DFT results

* TiTa6Nb2 (P-3m1), Mo substituting for Nb, 1 in 8: r²SCAN ΔE_sub -0.3 eV
* Zr4Co7Ge6 (Im-3m), Fe substituting for Ge, 1 in 12: PET-OMat-S (machine-learned potential) ΔE_sub 1.9 eV
* orthorhombic CaLa3Se4 (Cmmm), I replacing Se (next to 2 Ca and 4 La), substituted fraction x = 1/16: LDA (remark: doubtful: it includes the strain energy of another functional's geometry) ΔE_sub 1.5 eV
* rhombohedral As8Se3 (R-3m), Cl replacing Se (6-fold site), substituted fraction x = 1/12: mBEEF (remark: doubtful: it includes the strain energy of another functional's geometry) ΔE_sub 0.1 eV
* rhombohedral LiBiO3 (R3c), W replacing Bi, substituted fraction x = 1/8: PBEsol (remark: doubtful: two programs disagree under PBEsol) ΔE_sub -5.5 eV
* ε-TiO, Co replacing Ti (6-fold site), substituted fraction x = 1/18: HSE06 (remark: doubtful: the cell isn't fully relaxed) ΔE_sub 3.6 eV
* cubic Cu3AsSe4 (P-43m), Sb replacing Se, substituted fraction x = 1/16: r²SCAN ΔE_sub 0.9 eV
* MgAl2O4 (Cmcm), Ti substituting for Mg, 1 in 6: HSE06 ΔE_sub 1.4 eV
* orthorhombic Mg2SnGeN4 (Pmn21), Pb replacing Sn, substituted fraction x = 1/4: WC (remark: doubtful: it includes the strain energy of another functional's geometry) ΔE_sub 1.8 eV
* trigonal LiNbO3, Ge replacing Nb, substituted fraction x = 1/8: r2SCAN+D3(BJ) ΔE_sub 6.8 eV
* cubic IrRhZnAl (F-43m), Pt replacing Rh, substituted fraction x = 1/8: PBEsol (remark: doubtful) ΔE_sub -0.2 eV
* tetragonal Y2RuNi3P4 (P-4m2), Sb replacing P (site 2 of 3), substituted fraction x = 1/16: PBEsol ΔE_sub 2.2 eV
* hexagonal SrMg6Zn4 (P-6m2), Ca replacing Mg (12-fold site), substituted fraction x = 1/18: HSE06 ΔE_sub 0.2 eV
* tetragonal AuO (I41/a), S replacing O, substituted fraction x = 1/16: PBEsol ΔE_sub 0.1 eV
* Ca2Cu7Al3 (P2/m), Si substituting for Al (next to 2 Al and 6 Cu), 1 in 6: r²SCAN ΔE_sub -0.1 eV
* orthorhombic Zr2TiGeO8 (C222), Hf replacing Ti, substituted fraction x = 1/4: PBEsol ΔE_sub -1.2 eV
* hexagonal MoNiAs (P-62m), Ge replacing As (3-fold site), substituted fraction x = 1/9: r²SCAN ΔE_sub -0.1 eV
* monoclinic Zn2SeMoO7 (P21), N replacing O (site 6 of 7), substituted fraction x = 1/28: HSE06 ΔE_sub 5.0 eV
* cubic Cu3AsS4 (P-43m), vanadium replacing Cu, substituted fraction x = 1/12: r2SCAN+SOC (remark: doubtful: it includes the strain energy of another functional's geometry) ΔE_sub -1.5 eV
* Ba2V3O9 (P21), K substituting for Ba (10-fold site), 1 in 4: r²SCAN ΔE_sub 3.7 eV
* orthorhombic Y2IrRh3Ge4 (C222), Pb replacing Ge (next to 1 Ge and 4 Rh), substituted fraction x = 1/12: PBEsol ΔE_sub 2.1 eV
* hexagonal ZrAuCu (P-6m2), Li replacing Cu, substituted fraction x = 1/12: PBEsol ΔE_sub 0.2 eV
* half-Heusler ThRhSb, Se replacing Sb, substituted fraction x = 1/8: PBEsol ΔE_sub 0.3 eV
* rhombohedral MgCd4Te5 (R3m), S replacing Te (site 5 of 5), substituted fraction x = 1/20: r²SCAN ΔE_sub -0.4 eV